Computed values

Crystal & Symmetry & System & Functional & Remark & Substitutional energy [eV] \\
\hline
SnGe$_{7}$ & Cm & As$_{\mathrm{Sn}}$ center, site fraction 1/4 & LDA & - & 0.14 \\
bcc Fe & Im$\bar{3}$m & Mo$_{\mathrm{Fe}}$ center, site fraction 1/32 & LDA & - & 0.12 \\
MgHfSi$_{2}$O$_{7}$ & C2 & Au$_{\mathrm{Mg}}$ center, site fraction 1/4 & GGA-PBE & - & 7.10 \\
SiC & P3m1 & B substituting for C (site 4 of 5), 1 in 20 & GGA-PBEsol & doubtful & 2.05 \\
Ta$_{2}$NbN$_{3}$ & P$\bar{6}$m2 & O$_{\mathrm{N}}$ center (next to 3 Nb and 3 Ta), site fraction 1/12 & MACE-MPA-0 (machine-learned potential) & - & -0.36 \\
SnWO5 & Pmc21 & Al substituting for Sn, 1 in 4 & GGA-PBEsol & - & -1.82 \\
tetragonal ZnF$_{2}$ & - & Cu$_{\mathrm{Zn}}$ center, site fraction 1/8 & GGA-PBEsol & doubtful: it includes the strain energy of another functional's geometry & 2.74 \\
NbAs & I4$_{1}$md & W$_{\mathrm{Nb}}$ center, site fraction 1/18 & MACE-MPA-0 (machine-learned potential) & - & 1.53 \\